formula, space group, case, theory, remark, result
HfZrO4, #7, "Hf-site Cr (Cr_Hf), polar orthorhombic phase, Hf and Zr in alternate (001) planes, charge -1, spin 3/2, about C1 symmetry, nucleus: O with 1 Cr at 2.10 Å, 2 Zr at 2.13 to 2.30 Å and 1 Hf at 2.24 Å, 2.1 Å from the atom with the most spin", DD-PBE0 on HSE06 geometries, -, ¹⁷O A_iso 2.35 MHz; electron–nuclear dipolar coupling constant T for ¹⁷O (A∥ = A_iso + 2T) 0.95 MHz; ∫(ρ↑ − ρ↓) dV over the atom's Voronoi cell 0.007 electrons
sinoite (Si2N2O), -, "P–P complex (P_Si–P_Si), charge -2, C1 symmetry, local vibrational mode: the 2nd highest of 2, mostly of atoms other than the defect's P, in a phonon gap", RPBE at r2SCAN's lattice, "its lab check passed, but had no case like this", ω_harm 801 cm^-1
free-standing wurtzite (P6_3mc) ZnO(0001) slab with 6 cation layers, -, "2×2 periodicity, ion pairs adsorbed at 4 per 36 Å², NH2⁻ on the positive side and H⁺ on the negative side", r2SCAN+rVV10, not checked against measurements; includes the effect of the field from its faces' net charge, "slab energy in excess of the bulk crystal and free NH3 at 0 K, divided by the total area of both surfaces 1.132 J/m2; total energy minus the energies of bulk wurtzite (B4, P63mc) and isolated NH3 at 0 K 212.9 meV per cation"
clean monoclinic ZrO2(001), -, "ordered monolayer of the thiol C8H18S (R-SH → RS* + H*, R = octyl, H* on a surface anion)", optB88-vdW on rev-vdW-DF2 geometries, "this kind of calculation missed its lab check; at one density or more, includes a rearrangement of the surface", coverage Γ with the lowest energy per adsorbed molecule (2.48 or 3.73) 3.73 molecules/nm²
monoclinic HfO2, P21/c, "As on O's site, threefold O site, charge +5, As relaxed off the site, like an interstitial beside a vacancy", r2SCAN, -, shortest As–O distance among the neighbors of As and of its initial site 1.79 Å; stretching constant k(As–O) for the nearest O among atoms neighboring As or its starting site 16.6 eV/Å²; d(As–O) for the 2nd closest O neighboring As or its starting site 1.83 Å; As–O bond-stretching force constant k (2nd closest O among the neighbours of As and of its original site) 12.4 eV/Å²; As–O distance for the 3rd nearest O atom among the neighbors of As and of its initial site 1.84 Å; k_stretch(As–O) for the 3rd closest O to As among those adjacent to it or to its initial site 10.7 eV/Å²
"a 5-atom Cu cluster on θ-TaN(0001), with a full layer of NH in the places of the next N", -, "lowest form found, unreacted with the surface", PBEsol, the same calculation in r2SCAN+rVV10 missed its lab check; rests on an intact structure that is metastable against reacting with the surface; an idealized termination, fragmentation energy into adsorbed clusters of 3 and 2 atoms 0.99 eV
gaseous TaCl4(OPh), -, name: tetrachloro(phenoxo)tantalum, binary-encounter-Bethe (BEB) theory on G0W0 levels//ωB97X-D3(BJ), not checked against measurements, maximum total electron-impact ionization cross section 32.8 Å²; electron energy at the ionization cross section maximum 72 eV
BP (F-43m) with 3.12% of the P atoms replaced by Te (1.3×10²¹ cm⁻³), -, "periodically repeated neutral dopants, lattice constants fixed at the undoped r2SCAN values, no SOC", r2SCAN, not checked against measurements, number of free electrons per dopant atom 1